c-HfO$_2$ was studied in PBE0@PBE, where its theoretical band gap E$_g$ equals 6.32 eV. In the lab, HfO2 (phase not stated) shows a band gap of 6.0 eV (gate dielectric).
Within PBEsol, AuHgPbP2 (space group Cm) (-1.2% uniaxial strain along [001]) is found to have a V/N of 21.8 Å³ per atom.
Ca$_2$Zr$_2$Ni$_3$O$_8$ (space group I4/mmm) was studied in PBEsol, where its ρ$_{calc}$ equals 5.249 g cm⁻³, its mean NN distance equals 2.014 Å, its lattice parameter a equals 3.791 Å, its lattice constant c equals 24.95 Å and its mean distance between the calcium site and the 4 closest atoms equals 2.176 Å.
Within MACE-MPA-0 (machine-learned potential), Ga$_7$N$_3$As$_3$Sb (space group R3m) is found to have a frequency of the lowest Γ-point optical mode (negative values denote imaginary frequencies) of 27.48 cm-1.